{"compound": "bare Cu(111)", "system": "C atom (bonded to H and 2 C; one of 5 alike) of intact adsorbed PhSH, coverage 1.14 per nm²", "method": "PBEsol ΔSCF on r2SCAN+rVV10 geometries", "remark": "its lab check passed, but had no case like this", "binding energy of the C 1s photoemission line (zero at the Fermi level, calibrated using one measured line) [eV]": 284.53}
{"compound": "reaction HCl* → Cl* + H* on Si/Ti-terminated C54-TiSi2(131) (axes a < b < c)", "method": "harmonic transition-state theory on r2SCAN+rVV10//rev-vdW-DF2", "remark": "the same calculation in rev-vdW-DF2 missed its lab check on barriers; probably too high; no saddle, as the path falls straight to the products; a reactant or product has no intact minimum", "log10(k_rev/s⁻¹) at 300 °C, per site at unit coverages": 0.4}
{"compound": "S + Zr system (two neutral atoms in free space)", "system": "collision: head-on, energy: CM frame, electronic state: lowest found", "method": "scalar-relativistic MP2", "remark": "not checked against measurements; less sure, as one determinant describes the pair poorly", "distance of closest approach r_0 at E = 100 eV [Å]": 1.035}
{"compound": "zinc-blende Si₀.₅Ge₀.₅", "space_group": "F-43m, no. 216", "system": "phosphorus replacing silicon complexed with interstitial hydrogen, an ordered alloy, charge +1, spin 1/2, about C3v symmetry, nucleus: Ge with 4 Si at 2.39 to 2.40 Å, 8.27 Å from the atom with the most spin, mean of 3 alike", "method": "HSE06", "remark": "this charge is never the stable one; the isotropic part lacks core polarization", "⁷³Ge Fermi contact hyperfine interaction [MHz]": -5.73, "b(⁷³Ge) (hyperfine tensor with A∥ = a + 2b) [MHz]": -0.26}
{"compound": "wurtzite GaN", "space_group": "P6₃mc, no. 186", "system": "zinc replacing gallium", "method": "r2SCAN with HSE06 band edges", "remark": "a further charge may be stable; this method missed its lab check", "highest stable charge q [e]": 0.00, "lowest charge state that is stable [e]": -1}
{"compound": "β-Ga₂O₃", "system": "interstitial tantalum", "method": "r2SCAN with HSE06 band edges", "remark": "a lower state may be missing; a further charge may be stable", "highest stable charge q [e]": 5, "lowest charge state that is stable [e]": 2}
{"compound": "HfO₂ on InGa₃Zn₂O₈ (both amorphous)", "system": "Hf atom (bonded to 6 O at 2.02 to 2.29 Å; 2.2 Å from the defect's centre; 5.0 Å into the amorphous HfO2 from the interface) at an O vacancy (charge +2; 5.8 Å into the amorphous HfO2 from the interface) in a stack", "method": "HSE06 ΔSCF", "remark": "atoms' shifts narrowly missed their lab check; one small model of the interface; the frozen core made Hf's shifts 21% too large in test molecules", "Hf 4f chemical shift from the average binding energy in the bulk-like region of the amorphous HfO₂ in the absence of the defect [eV]": 0.21}
{"compound": "otherwise H-passivated Si(001) 2×1 strained +3.0% in plane", "system": "reaction Cl* + H* → HCl(g) (recombinative desorption; both atoms leave one Si atom) with both atoms from the first of two neighbouring top atoms that aren't dimerised (SiH-Cl and SiH-H), 2.51 nm² surface cell", "method": "transition-state theory on HSE06-D3(BJ)//r2SCAN+rVV10", "remark": "r2SCAN+rVV10 missed its lab check on barriers", "log10(k/s⁻¹) at 400 °C": -6.2, "log10(k/s⁻¹) at 600 °C": -1.6, "log10(k/s⁻¹) at 800 °C": 1.3, "log10(k/s⁻¹) at 1000 °C": 3.3}
{"compound": "gaseous SeOF⁻", "system": "anion of: fluorooxoselenium", "method": "ωB97M-V//ωB97X-D3(BJ)", "ground-state multiplicity": 1}
{"compound": "Si₃N₄", "space_group": "P6₃/m, no. 176", "system": "isostructural with β-Si₃N₄, shear plane (0001), shear direction [-12-10], remaining stresses relaxed", "method": "r2SCAN", "remark": "this method missed its lab check; the crystal gives way abruptly", "theoretical strength in shear τ_th (first local maximum of the Cauchy stress) [GPa]": 30.7}
{"compound": "cleavage of the Si–O bond in Si(CH₃)(OH)₂-OSi(OH)₃, a molecular model of low-k organosilicate glass, by aqueous H₃PO₄", "system": "associative pathway, 3 additional explicit waters, etchant concentration 1 mol/L", "method": "PBE0-D3(BJ)/SMD//B3LYP-D4", "remark": "this method missed its lab check", "Gibbs free energy of the reactant complex relative to the separated reactants at 25 °C [kJ/mol]": 6.2, "free energy ΔG of the reaction intermediate referenced to infinitely separated reactants (adduct, 25 °C) [kJ/mol]": 69.6, "ΔG‡ of the second TS (Si–O scission with H transfer, 25 °C) measured from the separated reactants [kJ/mol]": 81.5, "free energy of the product complex with respect to the isolated reactants at 25 °C [kJ/mol]": 10.2}
{"compound": "polar dissociation of an isolated SiHClBrI molecule to SiHClBr⁺ and I⁻ by electron impact", "method": "PBE0-D3(BJ)//ωB97X-D3(BJ)", "remark": "not checked against measurements", "0 K thermochemical threshold energy [eV]": 7.90}
{"compound": "CoCp(CO)2 adsorbed on Ru(0001), with a quarter layer of O in hcp hollows (2×2)", "system": "molecular adsorption, coverage 0.99 nm⁻²", "method": "r2SCAN+rVV10", "sum of the net atomic Bader charges over the adsorbate [e]": -0.73, "ΔWF on adsorption [eV]": -0.95}
{"compound": "amorphous SiO₂ surface bearing 4.1 OH groups per nm²", "system": "reaction O-[C5H13O2Si]* + MoO2Cl2 → O-MoOCl2(O[C5H13O2Si])* at a full inhibitor layer of trimethoxy(propyl)silane (bound by Si(nPr)(OMe)3 + H* → SiC5H13O2* + CH4O; 2.8 per nm²), in-plane cell area 1.45 nm², pressure of the gas 10 Pa", "method": "transition-state theory on optB88-vdW//r2SCAN+rVV10", "remark": "not checked against measurements; one patch of a glass that a learned potential made; the product can fall back, so it assumes a further step that takes 1 s; the slab has a lower form; with estimated vibrations", "lg(r_net / s⁻¹) per site, competing pathways excluded, T = 250 °C": -11.4, "lg(r_net / s⁻¹) per site, competing pathways excluded, T = 400 °C": -12.1, "lg(r_net / s⁻¹) per site, competing pathways excluded, T = 550 °C": -12.5}
{"compound": "wet-etch reaction in which aqueous HF₂⁻ cleaves the Si-N bond of SiH(NH₂)₂-NHSiH₃ (a molecular model of polysilazane or H-rich nitride)", "system": "associative pathway, 3 additional explicit waters, etchant concentration 1 mol/L", "method": "DLPNO-CCSD(T)/CBS//B3LYP-D4 plus ωB97M-V/SMD solvation", "remark": "this method missed its lab check; the change with temperature is unreliable; probably overstates the barrier, as another protonated group would leave first; ωB97M-V's Si-N barriers are far below those from measured etch rates", "log10 of the Eyring rate constant per bond (s⁻¹) at 80 °C and 1 M etchant": 2.3}
{"compound": "a-In–Ga–Zn–O with cation ratio In:Ga:Zn = 1:3:2", "system": "O atom (bonded to 1 In and 2 Ga at 1.82 to 2.17 Å), quenched structure 5, no defects", "method": "HSE06 on r2SCAN geometries", "remark": "such values missed their lab check; a learned potential made the glass", "¹⁷O NMR quadrupolar coupling parameter C_Q [MHz]": 4.65}
{"compound": "C-type Y₂O₃", "system": "oxygen divacancy, lowest formation energy configuration for each q", "method": "DD-r2SCAN", "remark": "not checked against measurements", "relaxation volume in charge state +1 with the Fermi level at the valence band maximum [Å^3]": 1.8, "relaxation volume for q = +1, E_F at the CBM [Å^3]": 6.4}
{"compound": "a-In–Ga–Zn–O with cation ratio In:Ga:Zn = 5:1:3", "system": "In atom (bonded to 5 O at 2.09 to 2.22 Å), quenched structure 3, no defects", "method": "HSE06 on r2SCAN geometries", "remark": "such values missed their lab check, which had only other elements; a learned potential made the glass; the sign means little, as η is near 1", "C_Q(¹¹⁵In) [MHz]": -161}
{"compound": "a-In–Ga–Zn–O with cation ratio In:Ga:Zn = 1:1:2", "system": "Zn atom (bonded to 4 O at 1.89 to 2.02 Å), quenched structure 1, no defects", "method": "r2SCAN", "remark": "such values missed their lab check; a learned potential made the glass", "⁶⁷Zn quadrupole coupling constant (C_Q) [MHz]": -15.3, "electric field gradient asymmetry parameter": 0.78}
{"compound": "formation of Mo(NH₃)* and Cl* from Mo(NH₃)Cl* on the Mo/N-terminated β-Mo₂N(001) slab", "method": "RPBE//rev-vdW-DF2", "remark": "the top lies below the separated reactants or products", "activation barrier relative to the adsorbed reactant [eV]": 0.24}
{"compound": "α-Al₂O₃", "system": "arsenic replacing oxygen, charge state +5, off-site As (interstitial–vacancy-like), free-carrier scattering neglected, defect concentration 1×10²⁰ cm⁻³", "method": "PBEsol (partly with r2SCAN force constants) + T-matrix and Boltzmann transport", "remark": "the same calculation in r2SCAN missed its lab check on dopants that give free carriers; rough, as an atom is too loosely held to be harmonic", "average phonon-defect relaxation rate 1/τ at 2 THz, mass mismatch only [ns⁻¹]": 0.45, "average phonon-defect relaxation rate 1/τ at 3 THz, mass mismatch only [ns⁻¹]": 3.2, "average phonon-defect relaxation rate 1/τ at 4 THz, mass mismatch only [ns⁻¹]": 19, "average phonon-defect relaxation rate 1/τ at 6 THz, mass mismatch only [ns⁻¹]": 120, "average phonon-defect relaxation rate 1/τ at 8 THz, mass mismatch only [ns⁻¹]": 63, "average phonon-defect relaxation rate 1/τ at 12 THz, mass mismatch only [ns⁻¹]": 31}
{"compound": "dimethylamine (DMA) on clean Mo(110)", "system": "molecular adsorption, coverage 0.89 nm⁻²", "method": "rev-vdW-DF2", "shortest interfacial N-Mo bond, adsorbate N to substrate Mo [Å]": 2.33}
{"compound": "reduced-density amorphous InGaZnO₄ (ρ = 5.24 g cm⁻³)", "system": "Zn atom (bonded to 4 O; 3.96 Å from the defect) at an O vacancy holding two H (charge +2; as one H on metal and a hydroxyl; the missing O was bonded to 2 In and 2 Zn; nearest metals Zn at 1.9 Å, Zn at 2.0 Å, In at 2.3 Å, In at 2.7 Å and Ga at 3.5 Å)", "method": "HSE06 on r2SCAN geometries", "remark": "such values missed their lab check; a learned potential made the glass", "⁶⁷Zn quadrupole coupling constant (C_Q) [MHz]": 28.8}
{"compound": "ScCu₂Si₂", "space_group": "I4/mmm, no. 139", "system": "orientation-averaged, single crystal, diffuse surface scattering (p = 0)", "method": "r2SCAN + a Boltzmann size-effect model", "remark": "not checked against measurements; its bulk resistivity comes from a calculation that missed its lab check", "resistivity of a 5 nm wide square wire at 295 K [uOhm cm]": 44.9, "resistivity of a 10 nm wide square wire at 295 K [uOhm cm]": 27.3, "resistivity of a 20 nm wide square wire at 295 K [uOhm cm]": 18.3, "resistivity of a 50 nm wide square wire at 295 K [uOhm cm]": 12.9}
{"compound": "Pt(111) (clean surface)", "system": "reaction MoO2Cl2 → MoO2Cl* + Cl* at a full inhibitor layer of trimethoxy(propyl)silane (bound by Si(nPr)(OMe)3 → SiC6H15O3* + ½ H2; 1.8 per nm²), less one molecule per cell,, 1.67 nm² supercell", "method": "rev-vdW-DF2//r2SCAN+rVV10", "remark": "not checked against measurements; an unconfirmed saddle", "apparent activation energy relative to the separated reactants [eV]": -1.71, "inhibitor-induced shift in transition-state energy (inhibited minus uninhibited surface, each at its best site) [eV]": -0.62}
{"compound": "MgO", "space_group": "Fm-3m", "system": "P on O's site, charge +2, spin 1/2, about C2 symmetry, nucleus: P with 1 O at 1.74 Å and 4 Mg at 2.24 to 2.41 Å, part of the defect and with the most spin", "method": "HSE06", "remark": "this charge is never the stable one", "N↑ − N↓ in the atom's Voronoi cell [electrons]": 0.574, "PAW-sphere s spin population of the atom [electrons]": 0.011, "site-projected net spin of p character (PAW sphere) [electrons]": 0.381, "integrated d spin density inside the atomic PAW sphere [electrons]": 0.007}
{"compound": "H-covered InP(001)-2×2", "system": "reaction SiH4(g) + H* → SiH3* + H2(g) (exchange with a surface group; the molecule's H atom bonds to the surface group's H atom, and the rest of the molecule stays on the surface) at a surface P atom, one H on each dimer, 1.39 nm² cell", "method": "transition-state theory on RPBE//r2SCAN+rVV10", "remark": "not checked against measurements", "log₁₀ of the rate of crossing the barrier from the gas, per free site, in s⁻¹, at p = 1 Torr and T = 400 °C": -9.9, "log₁₀ of the rate of crossing the barrier from the gas, per free site, in s⁻¹, at p = 1 Torr and T = 550 °C": -7.5, "log₁₀ of the rate of crossing the barrier from the gas, per free site, in s⁻¹, at p = 1 Torr and T = 700 °C": -5.8}
{"compound": "adsorbate-free Ta(110) surface", "system": "ordered monolayer of the thiol C4H10S (R-SH → RS* + ½ H2, R = butyl), Γ = 4.35 molecules nm⁻², 1/cell", "method": "rev-vdW-DF2", "remark": "not checked against measurements", "energy change per molecule on reaction of the gas with the uncoated surface (negative if energy is released) [eV]": -3.03, "areal reaction energy ΔE/A (uncoated surface and gas as reference, ΔE < 0 favorable) [eV/nm²]": -13.2, "φ (uncoated substrate) [eV]": 5.01}
{"compound": "a-In–Ga–Zn–O with cation ratio In:Ga:Zn = 1:3:6", "system": "Zn atom (bonded to 3 O; to 4 O without the defect; 1.43 Å from the defect) at an O vacancy (charge 0; the missing O was bonded to 1 Ga and 3 Zn; nearest metals Zn at 1.4 Å, Zn at 1.6 Å, Zn at 2.0 Å, Ga at 2.5 Å and Zn at 2.9 Å)", "method": "HSE06 on r2SCAN geometries", "remark": "such values missed their lab check; a learned potential made the glass", "⁶⁷Zn quadrupole coupling constant (C_Q) [MHz]": 17.4}
{"compound": "gas-phase dissociative electron attachment e⁻ + EtCp → C5H4 (SMILES [C]1C=CC=C1) + C2H5⁻", "system": "parent molecule: ethylcyclopentadienyl radical", "method": "B2GP-PLYP-D3(BJ)//ωB97X-D3(BJ)", "remark": "not checked against measurements", "0 K thermochemical threshold energy [eV]": 4.72}
{"compound": "a-In–Ga–Zn–O with cation ratio In:Ga:Zn = 1:1:4", "system": "O atom (bonded to 1 In, 1 Ga and 1 Zn; to 1 In, 1 Ga and 2 Zn without the defect; 2.32 Å from the defect) at an O vacancy (charge +2; the missing O was bonded to 2 Ga and 1 Zn; nearest metals Zn at 2.6 Å, Ga at 3.0 Å, Zn at 3.1 Å, Ga at 3.1 Å and In at 3.1 Å)", "method": "LAK on r2SCAN geometries", "remark": "such values missed their lab check; a learned potential made the glass; includes a lasting rearrangement of the glass", "¹⁷O NMR quadrupolar coupling parameter C_Q [MHz]": 4.14}
{"compound": "orthorhombic Hf₀.₅Zr₀.₅O₂(100)/amorphous SiO₂ stack", "system": "Si atom (bonded to 4 O at 1.57 to 1.69 Å; 2.1 Å from the defect's centre; 0.1 Å into the amorphous SiO2 from the interface) at an O vacancy (charge +2; 2.1 Å into the amorphous SiO2 from the interface) in a stack", "method": "HSE06 ΔSCF", "remark": "atoms' shifts narrowly missed their lab check; one small model of the interface; the alloy is an ordered stand-in; includes a wider rearrangement of the stack; the frozen core made Si's shifts 12% too large in test molecules", "change in the same atom's Si 2p binding energy on introducing the defect [eV]": -0.13}